First-principles data

- KBi5S8(20-1) surface in Cm: r2SCAN surface energy γ 0.18 J m-2
- PbCl2-type barium chlorobromide(100) surface in Pnma: r2SCAN+rVV10 surface energy γ 0.38 J m-2
- dirubidium trisulfide (Rb2S3) in Cmc21, (221) facet: r2SCAN+rVV10 surface energy γ 0.30 J m-2
- RaPd3P2(201) surface in C2/m: r2SCAN surface energy γ 0.69 J m-2
- MnNiRhSn(111) surface in F-43m: r2SCAN surface energy γ 1.47 J m-2
- Sb2C4O5F12(11-2) surface in C2/c: r2SCAN+D4 surface energy γ 0.11 J m-2
- Co2FeSi(210) surface in Fm-3m: r2SCAN surface energy γ 2.68 J m-2
- AcAgBi2(110) surface in P4/nmm: r2SCAN+rVV10 surface energy γ 0.84 J m-2
- ordered MoSe0.5S1.5(01-13) surface in P3m1: r2SCAN+rVV10 (remark: may be polar) surface energy γ 1.23 J m-2
- Pd7Ga(331) surface in Fm-3m: r2SCAN surface energy γ 1.65 J m-2
- ordered MgSn0.5Ge0.5N2(120) surface in Pmn21: r2SCAN surface energy γ 1.69 J m-2
- Ir2Ge3 in R-3c, (01-12) surface: r2SCAN surface energy γ 1.10 J m-2
- NaP4N7(001) surface in C2/c: r2SCAN surface energy γ 1.42 J m-2
- K2GeOS2 in C2/m, (010) surface: r2SCAN surface energy γ 0.23 J m-2
- LiAl(PO4)(OH) in P-1, (010) surface: r2SCAN surface energy γ 0.84 J m-2
- GdMgSn(112) surface in I4/mmm: r2SCAN surface energy γ 0.87 J m-2